{"formula": "Ba2Ag", "sg": "P-3m1", "xc": "r2SCAN", "remark": "without LO-TO splitting", "highest-frequency Γ mode without LO–TO splitting [cm⁻¹]": 89}
{"formula": "Zn2OS", "sg": "I-42d, No. 122", "xc": "PBEsol on HSE06 bands+SOC", "in-plane (ab) hole mobility at 300 K [cm²/Vs]": 8.378, "hole mobility along the c axis at 300 K [cm²/Vs]": 34.75, "average hole mobility in the strained plane at 300 K [cm²/Vs]": 21.56, "hole mobility μ_⊥ at 300 K (perpendicular to the strain plane) [cm²/Vs]": 8.378}